| crystal | symmetry | case | functional | remark | ⟨dNN⟩ [Å] | slab thickness d between the centres of the outermost atoms [Å] | separation of the closest pair of atoms [Å] |
|---|---|---|---|---|---|---|---|
| Cu5 In1 | Cmmm, no. 65 | (100) face, 5.7 Å thick film | r²SCAN | - | 2.513 | 4.310 | 2.414 |
| NbPdSi | P-62m | (10-10) surface, 9.2 Å film | r²SCAN | - | 2.485 | 8.044 | 2.342 |
| B1 C3 Sc3 | P4/mmm, no. 123 | (110) face, 7.0 Å thick film | r²SCAN | - | 1.869 | 4.867 | 1.450 |
| Al2 Ga3 N3 P2 | R3m, no. 160 | (11-20) face, 5.1 Å thick film | r²SCAN | - | 1.961 | 4.373 | 1.807 |
| Sr2CoCuP2 | P-6m2 | (11-20) surface, 3.9 Å film | r²SCAN | - | 2.434 | 2.098 | 2.145 |
| C1 Cr2 Si2 Y2 | C2/m, no. 12 | (100) face, 8.5 Å thick film | r²SCAN | - | 2.231 | 7.813 | 1.856 |
| Cs5AgBr4 | I4/mmm | (110) surface, 3.6 Å film | r²SCAN | - | 3.636 | 0.000 | 3.605 |
| Al1 Fe6 Ga2 | C2/m, no. 12 | (100) face, 3.9 Å thick film | r²SCAN | doubtful: the cells may differ in a second way, such as a distortion that only some of them made, so their differences needn't come from the stated change | 2.493 | 2.706 | 2.469 |